## Zn and Nb co-doped wurtzite GaN (25% and 12.5% of cation sites, respectively), fully relaxed Ga30Zn12Nb6N48 supercell, one special quasi-random structure
r2SCAN results
remark: not checked against measurements
stiffened longitudinal acoustic velocity along c: 7.14 km s⁻¹

## wurtzite ZnO with Mg on 16.7% of the cation sites, (0001) film at +1% biaxial strain, one quasi-random Zn40Mg8O48 cell
r2SCAN+rVV10 results
remark: not checked against measurements
stiffened longitudinal acoustic velocity along c: 6.45 km s⁻¹

## sulfur-substituted ZnO in the wurtzite structure at an anion-site concentration of 2.08%, no external stress, supercell composition Zn48O47S
PBEsol results
remark: not checked against measurements
stiffened longitudinal acoustic velocity along c: 6.35 km s⁻¹

## Li and Hf co-doped wurtzite GaN (8.33% and 16.7% of cation sites, respectively), fully relaxed Ga36Hf8Li4N48 supercell, one special quasi-random structure
LDA results
remark: not checked against measurements
stiffened longitudinal acoustic velocity along c: 6.36 km s⁻¹

## wurtzite GaN with Zn on 8.33% of the cation sites and Zr on 8.33% of the cation sites, stress-free, one quasi-random Ga40Zn4Zr4N48 cell
LDA results
remark: not checked against measurements
stiffened longitudinal acoustic velocity along c: 7.53 km s⁻¹

## wurtzite GaN with Dy on 33.3% of the cation sites, stress-free, one quasi-random Ga32Dy16N48 cell
HSE06 results
remark: not checked against measurements
stiffened longitudinal acoustic velocity along c: 5.85 km s⁻¹

## Li and In co-doped wurtzite ZnO (25% and 25% of cation sites, respectively), fully relaxed Zn24Li12In12O48 supercell, one special quasi-random structure
r2SCAN+rVV10 results
remark: not checked against measurements
stiffened longitudinal acoustic velocity along c: 4.90 km s⁻¹

## Zn and Ti co-doped wurtzite GaN (25% and 25% of cation sites, respectively), fully relaxed Ga24Zn12Ti12N48 supercell, one special quasi-random structure
LDA results
remark: not checked against measurements
stiffened longitudinal acoustic velocity along c: 7.34 km s⁻¹

## Mg and Si co-doped wurtzite AlN (8.33% and 8.33% of cation sites, respectively), (0001) film, +3% epitaxial strain, one Al40Mg4Si4N48 SQS supercell
r2SCAN+rVV10 results
remark: not checked against measurements
stiffened longitudinal acoustic velocity along c: 10.21 km s⁻¹

## Be and Si co-doped wurtzite GaN (12.5% and 12.5% of cation sites, respectively), fully relaxed Ga36Be6Si6N48 supercell, one special quasi-random structure
LDA results
remark: not checked against measurements
stiffened longitudinal acoustic velocity along c: 8.50 km s⁻¹

## wurtzite Al0.67Sc0.33N doped with 12.5% La on the cation sites, fully relaxed Al26Sc16La6N48 supercell, one special quasi-random structure
PBEsol results
stiffened longitudinal acoustic velocity along c: 7.47 km s⁻¹

## phosphorus-substituted Al0.67Sc0.33N in the wurtzite structure at an anion-site concentration of 2.08%, fully relaxed Al32Sc16PN47 supercell, one special quasi-random structure
r2SCAN results
stiffened longitudinal acoustic velocity along c: 8.86 km s⁻¹